PW91 run on ordered Hf0.25Zr0.75O2 (P-4m2) finished: volume per atom = 11.5 Å^3/atom
LDA run on ordered Ga0.4Al0.6P0.6As0.4 (Cm), -1.5% biaxial strain in the (100) plane finished: CBM effective mass = 0.34 m_e
MACE-MPA-0+D3(BJ) (machine-learned potential) run on ordered Ba0.5Ca0.5ZrO3 (I-42m) finished: formation energy per atom = -3.44 eV/atom
PBE run on Ta2Nb4C3 (P-3m1), -1.5% uniaxial strain along [1-100] finished: volume per atom = 14.0 Å^3/atom
CHGNet 0.3.0 (machine-learned potential) run on ordered Mg0.5Zn0.5O (P3m1) finished: volume per atom = 12.3 Å^3/atom
MACE-MPA-0+D3(BJ) (machine-learned potential) run on Zn2GaAl3O8 (Cm) finished: volume per atom = 10.1 Å^3/atom
WC run on B27-TiB, +6.75% shear strain between [001] and [010] finished: electronic DOS in a window of about ±0.2 eV centered on the Fermi energy = 0.518 states/eV per atom
PBE run on tantalum tungsten carbide Ta5W2C7 (R-3m), +1.5% biaxial strain in the (0001) plane finished: volume per atom = 11.2 Å^3/atom